Cu in Fm-3m, Mn-N pair (Mn on Cu's site and interstitial N), 108-site supercell
functional: r2SCAN
remark: not checked against measurements
E_bind for the most energetically favourable geometry found (positive if bound): 0.574 eV